Simulation summary

PBEsol gives Zn3Be3S4Se2 (space group Cm) (-0.5% [001] uniaxial strain) a calculated min. direct gap of 2.728 eV.
PBE predicts that Sc4InGaN6 (space group C2/m) (-4.5% biaxial strain in the (001) plane, other dimensions held) has a calculated min. direct gap of 0.931 eV.
GFN1-xTB (tight binding) gives bismuth telluride (space group R-3m) (+0.5% equibiaxial strain in (0001)) a ΔE vs. the undeformed cell of 0.225 meV atom⁻¹ and a mean in-plane stress (negative in compression) of 0.216 GPa.
PBEsol predicts that SnGeSi2O8 (space group Immm) (at 6 GPa) has a m_e* of 0.32 m_0.